reaction Ni(Me-amd)2(g) + 2 SiH(CH3)3(g) → Ni(s) + 2 [CH3][N]1[SiH]2[N]([CH3])[C]12[CH3](g) + 3 C2H6(g), Me-amd: N,N'-dimethylacetamidinate by rev-vdW-DF2 (remark: this method missed its lab check, putting depositions too far uphill) -> reaction energy without zero-point or thermal corrections 1.07 eV, ΔG at 200 °C with each gas at 1 bar -0.19 eV, ΔG at 300 °C with each gas at 1 bar -0.46 eV, ΔG at 400 °C with each gas at 1 bar -0.72 eV
reaction Co(acac)2(g) + 3 HCHO(g) → Co(s) + 3 C2H2(g) + 7 CO(g) + 7 H2(g), acac: acetylacetonate by r2SCAN+rVV10//rev-vdW-DF2 (remark: this method missed its lab check, putting depositions too far uphill) -> reaction energy without zero-point or thermal corrections 16.02 eV, ΔG at 200 °C with each gas at 1 bar 5.26 eV, ΔG at 300 °C with each gas at 1 bar 3.41 eV, ΔG at 400 °C with each gas at 1 bar 1.56 eV
reaction Mo(acac)3(g) + 3 BH3(g) → Mo(s) + 3 BH2OC(CH3)(CHC(CH3)(O))(g) + 3/2 H2(g), acac: acetylacetonate by rev-vdW-DF2 (remark: this method missed its lab check, putting depositions too far uphill) -> reaction energy without zero-point or thermal corrections -4.88 eV, ΔG at 200 °C with each gas at 1 bar -4.98 eV, ΔG at 300 °C with each gas at 1 bar -5.02 eV, ΔG at 400 °C with each gas at 1 bar -5.05 eV
the reaction 2 Ni(acac)2(g) + 7 Al(CH3)3(g) + 13/2 H2(g) → Ni2Al3(s) + 4 Al(acac)(CH3)2(g) + 13 CH4(g), acac: acetylacetonate by r2SCAN+rVV10//rev-vdW-DF2 (remark: this method missed its lab check, putting depositions too far uphill) -> reaction energy without zero-point or thermal corrections -21.74 eV, ΔG at 200 °C with each gas at 1 bar -19.99 eV, ΔG at 300 °C with each gas at 1 bar -19.87 eV, ΔG at 400 °C with each gas at 1 bar -19.71 eV
reaction Ir(CH2CHCHCH2)Cp(g) + CH3OH(g) → Ir(s) + 9/2 C2H2(g) + CO(g) + 3 H2(g) by optB88-vdW//rev-vdW-DF2 (remark: this method missed its lab check, putting depositions too far uphill) -> reaction energy without zero-point or thermal corrections 10.02 eV, ΔG at 200 °C with each gas at 1 bar 4.34 eV, ΔG at 300 °C with each gas at 1 bar 3.37 eV, ΔG at 400 °C with each gas at 1 bar 2.38 eV
ZrSi₂(s) formation via ZrCl₄(g) + 2 SiH₃CH₃(g) → ZrSi₂(s) + 2 CH₄(g) + 4 HCl(g) by r2SCAN+rVV10//rev-vdW-DF2 (remark: this method missed its lab check, putting depositions too far uphill) -> reaction energy without zero-point or thermal corrections 2.88 eV, ΔG at 200 °C with each gas at 1 bar 1.40 eV, ΔG at 300 °C with each gas at 1 bar 1.09 eV, ΔG at 400 °C with each gas at 1 bar 0.77 eV
reaction 5 W(s) + W(CH3)6(g) → 6 WC(s) + 9 H2(g) by rev-vdW-DF2 (remark: this method missed its lab check, putting depositions too far uphill) -> reaction energy without zero-point or thermal corrections -3.92 eV, ΔG at 200 °C with each gas at 1 bar -9.65 eV, ΔG at 300 °C with each gas at 1 bar -10.49 eV, ΔG at 400 °C with each gas at 1 bar -11.33 eV